Simulation summary

adsorbed Au monomer at a type-B step (triangular microfacet) on Al(111) by r2SCAN+rVV10 (remark: this method missed its lab check on metal adatoms) → adsorption energy at the step's foot, from the free atom (negative if bound) -4.476 eV
a single Ti adatom at a close-packed step of Ir(100) by r2SCAN+rVV10 (remark: this method missed its lab check on metal adatoms) → adsorption energy at the step's foot, from the free atom (negative if bound) -7.731 eV
adsorbed Rh monomer at a type-B step (triangular microfacet) on Pt(111) by r2SCAN+rVV10 (remark: this method missed its lab check on metal adatoms; functionals disagree on its spin; the slab's magnetism may be an artefact) → adsorption energy at the step's foot, from the free atom (negative if bound) -4.935 eV
single Hf adatom at a close-packed step on vicinal Ag(100) by PBEsol (remark: the same calculation in r2SCAN+rVV10 missed its lab check on metal adatoms; the adatom is metastable, as it's lower once it enters or rearranges the surface) → adsorption energy at the step's foot, from the free atom (negative if bound) -4.917 eV